{"compound": "amorphous HfO2 surface with an OH density of 6.7 nm⁻²", "system": "reaction InCp → In* + C5H5* (InCp = (cyclopentadienyl)indium), 1.19 nm² cell, gas at 10 Pa", "method": "transition-state theory on ωB97M-V//r2SCAN+rVV10", "remark": "r2SCAN+rVV10 missed its lab check on sticking probabilities; one patch of a glass that a learned potential made; the product can fall back, so it assumes a further step that takes 1 s; with estimated vibrations", "log10(net TOF / s⁻¹) at 150 °C, without competing reactions": -7.4, "log10(net TOF / s⁻¹) at 250 °C, without competing reactions": -8.5, "log10(net TOF / s⁻¹) at 350 °C, without competing reactions": -9.2, "log10(net TOF / s⁻¹) at 450 °C, without competing reactions": -9.8}